DFT results

## interstitial O near the interface of amorphous ZrO2 on amorphous Al2O3, 3.2 Å into the amorphous ZrO2 from interface 2, bonded to 2 O at charge +2, bonded to 3 Zr at charge -2
HISS results
remark: one site in one model; its depth differs with its charge; the same calculation in HSE06 missed its lab check
thermodynamic transition level ε(+2/+1) relative to the valence band maximum of amorphous ZrO2: 1.48 eV